Computed values

The band of the rock of CH3 bonded to N (the 2nd highest in wavenumber of 4 such; one mode per cell) at the reacting site after the step O-H* + SiMe2(NMe2)2 → O-SiMe2(NMe2)* + HNMe2 on (101)-oriented alpha-cristobalite SiO2 with 4.9 Q3 Si-OH surface sites per nm² (A_cell = 1.6 nm²) was studied in DFT-PBEsol (remark: such values missed their lab check in r2SCAN+rVV10; the product may have lower forms), where its harmonic frequency equals 1168 1/cm.